DFT results

[PBEsol ΔSCF on r²SCAN+rVV10 geometries] bare NiAl(110), surface Ni atom (bonded to 6 Al and 4 Ni, and to B of the adsorbate; 0.2 Å below the adsorbate-free surface's top heavy atom) beside intact adsorbed BH3, coverage 1.08 per nm² (remark: its lab check passed, but had no case like this): Ni 2p3/2 binding energy (referenced to the Fermi level, calibrated to one measured line) = 852.76 eV, XPS chemical shift of Ni 2p3/2 from the substrate component = -0.11 eV
[RPBE ΔSCF on r²SCAN+rVV10 geometries] NiSi(010) (clean surface, Pnma indexing, b = shortest axis), surface Ni atom (bonded to H and 4 Si, and to Si of the adsorbate; 0.2 Å above the adsorbate-free surface's top heavy atom; one of 2 alike) beside intact adsorbed trisilylamine, adsorbate coverage of 0.89 per nm² (remark: its lab check passed, but had no case like this; the thin slab distorts; the surface is metastable, as it has a lower form; partly dissociated, with a bond stretched by over 18%; its calibration, in a metal, may not carry over; at best metastable, as a reacted form is lower): Ni 2p3/2 binding energy (referenced to the Fermi level, calibrated to one measured line) = 853.69 eV